[r2SCAN on HSE06 geometries] wurtzite aluminum nitride (P6₃mc), titanium–oxygen defect pair (Ti_Al–O_N), charge 0, spin 1, about Cs symmetry, nucleus: N with 3 Al at 1.85 to 1.86 Å and 1 Ti at 2.14 Å, 2.14 Å from the atom with the most spin (remark: in a test radical the isotropic part was over 25% off the all-electron value): ¹⁴N Fermi contact hyperfine constant = -1.55 MHz, ¹⁴N anisotropic hyperfine constant b (A∥ = a + 2b) = 0.38 MHz
[PBEsol on HSE06 geometries] alpha-gallium nitride, tungsten-on-gallium substitution (W_Ga), charge +1, spin 1, about C3v symmetry, nucleus: N with 4 Ga at 1.93 to 1.96 Å, 4.48 Å from the atom with the most spin, mean of 6 alike: ¹⁴N Fermi contact hyperfine constant = 0.90 MHz, ¹⁴N anisotropic hyperfine constant b (A∥ = a + 2b) = 0.12 MHz, e²Qq/h (¹⁴N) = 0.08 MHz, ∫(ρ↑ − ρ↓) dV over the atom's Voronoi cell = 0.004 electrons